{"compound": "Cd4SSe2Te", "space_group": "I-42m", "method": "DFT-r2SCAN", "remark": "without LO-TO splitting", "highest-frequency Γ mode without LO–TO splitting [1/cm]": 263}
{"compound": "Ti2RuSi2", "space_group": "P4/mbm", "method": "PET-OMAD-S (machine-learned potential)", "remark": "without LO-TO splitting", "highest-frequency Γ mode without LO–TO splitting [1/cm]": 474}
{"compound": "Zn6S2Se3Te", "space_group": "Pm", "method": "DFT-r2SCAN", "ΔEf [eV per atom]": -0.82}
{"compound": "Ag4Si2TeSe5", "space_group": "Cm", "method": "OFR2", "remark": "doubtful: it includes the strain energy of another functional's geometry", "ΔEf [eV per atom]": -0.21}
{"compound": "Al2IrCoBe8", "space_group": "P-4m2", "system": "under uniaxial strain of +1% in the [100] direction", "method": "DFT-PBEsol", "remark": "doubtful", "CBM effective mass [m0]": 0.38}
{"compound": "Sn12Cr", "space_group": "Im-3", "method": "DFT (LDA)", "remark": "doubtful: it includes the strain energy of another functional's geometry", "ΔEf [eV per atom]": 0.13}
{"compound": "In3Pu", "space_group": "Pm-3m", "method": "r2SCAN+SOC", "remark": "not the ground state; doubtful", "density of states within about 0.2 eV of the Fermi energy [states/eV per atom]": 1.062, "maximum site-projected spin moment [μ_B]": 5.010}
{"compound": "ZnPbMg2Te4", "space_group": "Pm", "system": "under uniaxial strain of +1% in the [100] direction", "method": "PBEsol+D3(BJ)", "calculated smallest valence-to-conduction band gap at the same k-point [eV]": 1.423}
{"compound": "MgB4", "space_group": "Pnma", "system": "+2.4% equibiaxial strain in (001)", "method": "MS-PBEl", "remark": "doubtful: the gap is so narrow that the bands may be inverted", "directionally averaged hole effective mass (harmonic mean) [m0]": 0.190}
{"compound": "Bi3Ba2Au8P", "space_group": "Pm", "method": "DFT-PBEsol", "calculated Eg [eV]": 0.00}
{"compound": "SnBrI", "space_group": "Pnma", "system": "(001) plane strained biaxially by +1.5%, remaining dimensions unchanged", "method": "r2SCAN+rVV10", "mean nearest-neighbour distance [Å]": 2.862, "minimum first-shell coordination distance d_min of I [Å]": 3.075, "largest I–ligand distance in the first coordination shell [Å]": 3.075}
{"compound": "CoMnTi2Sb2", "space_group": "R3m", "method": "DFT-r2SCAN", "remark": "doubtful", "V/N [Å³ per atom]": 18.0}
{"compound": "MoNbSe4", "space_group": "R3m", "system": "pressurized to 8 GPa", "method": "optB86b-vdW", "density of states within about 0.4 eV of the Fermi energy [states/eV per atom]": 0.369}
{"compound": "C2H2Cl4", "space_group": "P21/c", "method": "rev-vdW-DF2", "remark": "doubtful: it includes the strain energy of another functional's geometry", "ΔEf [eV per atom]": -0.30}
{"compound": "RhY4Te3", "space_group": "Cmmm", "method": "SevenNet-l3i5 (machine-learned potential)", "K0 [GPa]": 49}
{"compound": "BaYMn4P4", "space_group": "P4/mmm", "system": "at 3 GPa", "method": "DFT-r2SCAN", "magnetic moment [μ_B/atom]": 0.79}